Calculated properties

thermal ALD of WSi2 on Si-terminated tetragonal WSi2(112) using W(C6H6)2 and then SiH2Cl2, doses: 10 Pa for 2 s then 100 Pa for 10 s, with 5 s purges by a mean-field microkinetic model on optB88-vdW//rev-vdW-DF2 (worse than guessing on published processes) (remark: this model missed its lab check; the model has no sink for the precursor's carbon, so any that stays limits growth; some by-products' volatility is assumed; saturation is unsure, as dense layers rebuild the surface; no growth of WSi2, with solid SiC favoured; that may be false, as this functional puts deposition too far uphill; the lack of growth may be false, as a ligand can't leave in the model) → net areal density of Si atoms added per cycle at 100 °C 0.00 atoms/nm², net areal density of W atoms added per cycle at 100 °C 0.00 atoms/nm², net areal density of Si atoms added per cycle at 200 °C 0.00 atoms/nm², net areal density of W atoms added per cycle at 200 °C 0.00 atoms/nm²
OH⁻-induced splitting of the B–O bond in the borosilicate glass model B(OH)2-OSi(OH)3 under aqueous conditions, 3 further explicit waters, etchant at 1 mol/L, associative path by DLPNO-CCSD(T)/CBS//B3LYP-D4 plus ωB97M-V/SMD solvation (remark: this method missed its lab check; the change with temperature is unreliable) → per-bond log10 TST rate (rate in s⁻¹) for 1 M etchant at T = 80 °C 5.6
a-HfO2 (6.7 OH/nm²), reaction Hf(NMe2)4 → HfC8H24N4(H)* (in which the surface's O-H bond parts, with what it took from the surface in brackets; Hf(NMe2)4 = tetrakis(dimethylamido)hafnium) at a full inhibitor layer of trichloro(propyl)silane (bound by Si(nPr)Cl3 + H* → SiC3H7Cl2* + HCl; 2.5 per nm²), 1.19 nm² cell, gas at 10 Pa by transition-state theory on rev-vdW-DF2//r2SCAN+rVV10 (remark: not checked against measurements; one patch of a glass that a learned potential made; with estimated vibrations) → Arrhenius activation energy for reaction from the adsorbed state (250 °C) 0.47 eV, log10 of the forward rate constant from the adsorbed state (s⁻¹) at 250 °C 5.1, log10 of the gross forward rate per site in s⁻¹ at 250 °C, not corrected for the reverse reaction -4.7
splitting of the Si(OH)-Si bond by HF2⁻ beneath the dimer of a water-solvated nine-atom Si(100) cage with dangling bonds saturated by hydrogen, 3 further explicit waters, etchant at 1 mol/L, associative path by ωB97M-V/C-PCM//B3LYP-D4 (remark: this method missed its lab check) → G_rel of the reactant complex (RC) at 25 °C, with the infinitely separated reactants set to zero 21.6 kJ mol⁻¹, free energy of activation from the separated reactants to the first transition state at 25 °C (Si–F bond formation with 2 hydrogen transfers) 48.3 kJ mol⁻¹, relative Gibbs energy of intermediate 1 (adduct, 25 °C, separated reactants = 0) 33.1 kJ mol⁻¹, Gibbs energy change from the separated reactants to transition state 2 (Si–Si bond scission) at 25 °C 56.3 kJ mol⁻¹, Gibbs free energy change at 25 °C from the separated reactants to the second intermediate, with the bond broken and a new group bonded to the central atom 47.6 kJ mol⁻¹, G_rel of the 3rd TS (3 H transfers, T = 25 °C, separated reactants as reference) 57.0 kJ mol⁻¹
non-crystalline In–Ga–Zn oxide with [In]:[Ga]:[Zn] = 1:3:2, Ga atom (bonded to 4 O; 3.40 Å from the defect) at an O vacancy holding one H (charge -1; as H on metal; the missing O was bonded to 2 Ga and 1 Zn; nearest metals Zn at 1.2 Å, Ga at 1.8 Å, Ga at 2.2 Å, Zn at 3.1 Å and Zn at 3.6 Å) by DFT-r2SCAN (remark: such values missed their lab check; a learned potential made the glass; metals trap two of the electrons, and in HSE06 such forms are almost never as stable as charge +1; includes a lasting rearrangement of the glass) → ⁷¹Ga QCC (C_Q) 11.8 MHz, asymmetry parameter of the nuclear quadrupole interaction 0.55
solid In(C9H19N)(C3HF6O)3 (C9H19N has SMILES CC1(C)CCCC(C)(C)N1, C3HF6O has SMILES [O-]C(C(F)(F)F)C(F)(F)F), molecular crystal, space group P21/c, 4 formula units per primitive cell by r2SCAN+rVV10//rev-vdW-DF2 (remark: the same calculation in rev-vdW-DF2 missed its lab check on differences between like compounds) → magnitude of the static lattice energy (vibrations neglected) 162.8 kJ mol⁻¹, heat of sublimation at 298 K 157.8 kJ mol⁻¹
amorphous La2O3 film on amorphous SiO2, Si atom (bonded to 4 O at 1.60 to 1.63 Å; 4.9 Å into the amorphous SiO2 from the interface) in a stack by HSE06 ΔSCF (remark: atoms' shifts narrowly missed their lab check; one small model of the interface; the frozen core made Si's shifts 12% too large in test molecules) → core-level shift (CLS) of Si 2p from its mean binding energy at interior sites of the amorphous SiO2 0.08 eV
gaseous GaH(NMe2)2, name: bis(dimethylamido)hydridogallium by B2GP-PLYP-D3(BJ)//ωB97X-D3(BJ) (remark: not checked against measurements) → adiabatic ionisation potential (AIP) 7.45 eV
4H-SiC (P63mc), interstitial Ni, net spin 1 μB at charge +1 and 0 μB at charge 0 by HISS + one-dimensional multiphonon theory with HSE06 coupling (remark: the carrier changes its orbital on the way; from an extrapolated curve; near or past the s-wave limit, so it only shows fast capture; such values missed their lab check badly, and real capture can be far faster) → hole capture cross section by direct multiphonon emission at 300 K for the defect in charge state 0 3.2e-16 cm²
MgO (Fm-3m), interstitial B, in the lowest form on its migration path by DFT-r2SCAN (remark: not checked against measurements) → isotropic elastic dipole in charge state +3 with the Fermi level at the VBM (positive for lattice expansion) 17.9 eV
the gas-phase dissociative electron attachment e⁻ + OsOF2 → OsOF⁻ + F by PBE0-D3(BJ)//ωB97X-D3(BJ) (remark: not checked against measurements) → reaction threshold energy from thermochemistry at 0 K 2.10 eV
pyridine on clean Mo(110), coverage 0.89 per nm², intact by RPA@PBEsol//r2SCAN+rVV10 (remark: not checked against measurements) → ΔE_ads (negative means binding) -2.60 eV